Simulation summary

Crystal & System & Functional & Remark & Result \\
\hline
the reaction Si3H8* → SiH3SiHSiH3* + H* on Si-terminated MnP-type RhSi(011) (axes b < a < c) precovered with 8.8 Cl per nm² & 1.58 nm² cell & rev-vdW-DF2 & not checked against measurements; an adsorbed state may be short-lived & reaction energy for separately adsorbed reactants and products -1.44 eV \\
amorphous Al3O3N & reaction Al-N + HCl → Al-Cl + H-N of one molecule with one Al-N bond, mean over 3 typical bonds & r2SCAN+rVV10 & this method missed its lab check on reaction energies; a learned potential made the glass; the search is unsure in glasses with a metal; many such bonds gave no path; at some sites the attacked bond doesn't fully break; at some sites it includes a lasting rearrangement of the glass & energy of the product minus that of the free molecule plus the empty glass 2.02 eV \\
amorphous Si$_2$N$_2$O surface bearing 1.7 NH$_2$ groups, 3.4 OH groups and 3.4 NH groups per square nanometer & etch step (*N)(*O)2SiF + HCl(g) → (*O)2SiClF···*NH (HCl adding across the Si-N back bond), at the Si that starts bonded to F at 1.59, O at 1.62, O at 1.62 and N at 1.70 Å, 1.18 nm² cell & r2SCAN+rVV10 & not checked against measurements; one patch of a glass that a learned potential made; one site of one small amorphous model; the surface is metastable, as it has a lower form & reaction energy from separated reactants to product at the most favorable site found -0.32 eV \\
cyclo[CH$_2$CH$_2$CH$_2$CH$_2$CH$_2$CH$_2$](ads) → cyclo[CH$_2$CH$_2$CH$_2$CH$_2$CH$_2$CH](ads) + H(ads) on Si/Ti-terminated TiSi$_2$(131) (C54 structure, axes a < b < c) & - & RPBE//rev-vdW-DF2 & not checked against measurements & reaction energy for separately adsorbed reactants and products 0.47 eV \\
F-terminated bixbyite In$_2$O$_3$(111) (3.4 F nm⁻²) & ligand transfer F* + AlCl(CH3)2 → CH3* + AlFCl(CH3), which hands CH3 to a top In atom (originally bonded to 3 O and 3 F; already with 1 CH3 in place of as many F), simulation cell with a 1.78 nm² cross-section parallel to the surface & RPBE//r2SCAN+rVV10 & not checked against measurements; the ligand ends on another atom & ΔE (separated reactants → separated products) -0.25 eV \\
GaN(0001), with OH on three in four of the top Ga atoms and H2O on the rest & reaction O-H* + ZnEt2 → O-ZnEt* + C2H6 (first ligand exchange), 1.05 nm² cell & HSE06-D3(BJ)//r2SCAN+rVV10 & not checked against measurements; other bonds change too; the polar slab has an unscreened field & energy of the separated products relative to the separated reactants -2.45 eV; reaction energy from separated reactants to adsorbed products, before desorption -2.69 eV; energy cost of desorbing the gaseous product from the surface 0.24 eV \\
amorphous GeSe & reaction Ge-Ge + H2 → Ge-H + H-Ge of one molecule with one Ge-Ge bond, at one 2.5 Å bond picked for a low product, with the attacked Ge bonded to 3 Se and 1 Ge, and the leaving Ge to 4 Ge at angles of 82°, 107° and 112° to the bond & PBE0-D3(BJ) on r2SCAN+rVV10 geometries & the same calculation in r2SCAN+rVV10 missed its lab check on reaction energies; a learned potential made the glass & energy of the product minus that of the free molecule plus the empty glass 0.09 eV \\
the reaction SiCH3* → CH3* + Si* on Si-terminated IrSi(011) (axes b < a < c) precovered with 12.7 Si per nm² & 1.57 nm² cell & rev-vdW-DF2 & not checked against measurements; the surface itself rearranges & reaction energy for separately adsorbed reactants and products -0.25 eV \\
α-cristobalite SiO2(101) with 4.9 single silanols per nm² & reaction O-InMe2* + OH → O-InMe(OH)* + Me (ligand's substitution by a radical; following O-H* + InMe3 → O-InMe2* + CH4; the grafted In is bonded to one O and one OH of the surface), 1.63 nm² cell & rev-vdW-DF2//r2SCAN+rVV10 & not checked against measurements & reaction energy with reactants and products at infinite separation -1.30 eV; ΔE$_{rxn}$ (separated reactants → separated products, best site found) -1.49 eV; reaction energy from isolated reactants to adsorbed products (before desorption) -1.60 eV; ΔE for desorption of the volatile product 0.30 eV \\
CH$_3$C(O)$_2$CHC(O)O* → CH$_3$C(O)$_2$CHCO* + O* on Rh(100) & - & RPBE//rev-vdW-DF2 & not checked against measurements & reaction energy for separately adsorbed reactants and products -0.05 eV \\
the reaction SiH4* → SiH3* + H* on Mo(110) precovered with 1.7 acac per nm² & 1.75 nm² cell, acac: acetylacetonate & RPBE//rev-vdW-DF2 & not checked against measurements; the layer rearranges into a higher form than its reference, and a lower one may exist; an adsorbed state may be short-lived; it may split as it lands; the search may have missed a lower arrangement of the layer & reaction energy for separately adsorbed reactants and products -0.70 eV \\
reaction H$_2$O* → OH* + H* on Ru(0001) precovered with 1.3 DMBD per nm² & 1.59 nm² cell, dmbd: 2,3-dimethylbutadiene & RPBE//rev-vdW-DF2 & not checked against measurements & reaction energy for separately adsorbed reactants and products -0.29 eV \\
reaction Hf(N(CH3)2)3(NH2)* → Hf(HN(CH3)2)(N(CH3)2)2(NH)* on Hf/N-terminated HfN(100) & - & rev-vdW-DF2 & this method puts whole depositions too far uphill & reaction energy for separately adsorbed reactants and products 0.46 eV \\
GaF$_3$ (01-12) with one GaF$_3$ unit added & ligand transfer F* + HCl → Cl* + HF, which hands Cl to the added Ga atom (originally bonded to 6 F), simulation cell with a 2.01 nm² cross-section parallel to the surface & RPBE//r2SCAN+rVV10 & not checked against measurements; a surface atom is also pulled from its site; the product has a lower form & ΔE (separated reactants → separated products) -0.58 eV; desorption energy of the gaseous reaction product 0.69 eV \\
TiCl$_4$ + Si → TiCl$_3$ + SiCl (all species adsorbed on Si/Ti-terminated Ti$_5$Si$_3$(0001)) & - & r2SCAN+rVV10//rev-vdW-DF2 & this method puts whole depositions too far uphill; run without spin, with rev-vdW-DF2's change with spin added; the program warned about an electronic state & reaction energy for separately adsorbed reactants and products -0.77 eV \\
reaction Al(C$_2$H$_5$)$_3$I* → Al(C$_2$H$_5$)$_2$I* + C$_2$H$_5$* on Al/Cu-terminated θ-CuAl$_2$(101) & - & r2SCAN+rVV10//rev-vdW-DF2 & this method puts whole depositions too far uphill; a bond is so stretched that an adsorbate may be little more than its pieces & reaction energy for separately adsorbed reactants and products -1.05 eV \\
reaction Ni(CH3CH(CH2)CH3)Cl* + H* → NiCl* + CH3CH(CH3)CH3* on Al-terminated Ni2Al3(10-11) & - & rev-vdW-DF2 & this method puts whole depositions too far uphill & reaction energy for separately adsorbed reactants and products 0.04 eV \\
the reaction ZrCpCl3* + AlCl2* → ZrCpCl2* + AlCl3* on Al-terminated D023-ZrAl3(110) & - & r2SCAN+rVV10//rev-vdW-DF2 & this method puts whole depositions too far uphill & reaction energy for separately adsorbed reactants and products -0.54 eV \\
CHC(CH)O(a) → CHCO(a) + CH(a), RuAl(110), Al/Ru termination & - & r2SCAN+rVV10//rev-vdW-DF2 & not checked against measurements; the slab's lower magnetic state isn't used & reaction energy for separately adsorbed reactants and products -0.77 eV \\
hydroxylated α-Al2O3(0001), with 15.3 bridging OH per nm² & reaction O-H* + Sn(tBu)(NMe2)3 → O-Sn(tBu)(NMe2)2* + HNMe2 (first ligand exchange), 1.37 nm² cell & rev-vdW-DF2//r2SCAN+rVV10 & not checked against measurements; other bonds change too & reaction energy with reactants and products at infinite separation -1.05 eV \\
the reaction SiH3CH3* → SiH2CH3* + H* on Si-terminated Mo3Si(110) precovered with 3.0 CO per nm² & 1.35 nm² cell & rev-vdW-DF2 & not checked against measurements & reaction energy for separately adsorbed reactants and products -0.09 eV \\
clean In$_{0.5}$Ga$_{0.5}$As(110) surface & etch step *InF2 + HF(g) → *InF2-F + H (on 1 As), where F is shared with Ga (HF splitting its H-F bond; once the site has reacted with 2 HF), simulation cell with a 1.46 nm² cross-section parallel to the surface & ωB97M-V//r2SCAN+rVV10 & not checked against measurements; the alloy is an ordered stand-in & E(product) − E(separated reactants) -0.72 eV \\
adsorbed CHCHCHCHC splitting into adsorbed CHCHCHC and CH on the η2-CuAl(001) slab (Al/Cu-terminated, axes b < c < a) & - & rev-vdW-DF2 & not checked against measurements & reaction energy for separately adsorbed reactants and products 0.42 eV \\
CH$_3$CHNHCH$_3$* → CH$_3$CNHCH$_3$* + H* on Co/Si-terminated CoSi$_2$(110) & - & RPBE//rev-vdW-DF2 & not checked against measurements & reaction energy for separately adsorbed reactants and products 0.59 eV \\